the reaction Me-amd* + HI* → HMe-amd* + I* on Ir(111), HMe-amd: N,N'-dimethylacetamidine, Me-amd: N,N'-dimethylacetamidinate by r²SCAN+rVV10//rev-vdW-DF2 (remark: the same calculation in rev-vdW-DF2 missed its lab check) -> reaction barrier referenced to the separately adsorbed reactants 0.23 eV
surface step HCOOH* + F* → HCOO* + HF* on the (111) face of molybdenum by RPBE//rev-vdW-DF2 -> reaction barrier referenced to the separately adsorbed reactants 0.69 eV